Task: estimate the DFT-HSE06 result for interstitial H in amorphous In-Ga-Zn-O with an In:Ga:Zn atomic ratio of 3:1:2 (168-atom supercell, sample 1) (remark: a learned potential made the glass; the activation energy is too high, to judge by measurements).
Answer: activation energy for long-range migration out of the deepest trap site, charge +1 1.09 eV

Q: What does scalar-relativistic r2SCAN give for a neutral Mg atom interacting with a neutral Tc atom in vacuum (lowest-lying electronic state obtained)?
A: The HOMO level at 0.2 Å separation is -3.23 eV, the HOMO level at 0.25 Å separation is -2.90 eV, the HOMO level at 0.3 Å separation is -3.04 eV, the HOMO level at 0.35 Å separation is -3.33 eV, the HOMO level at 0.4 Å separation is -3.72 eV and the HOMO level at 0.45 Å separation is -4.61 eV.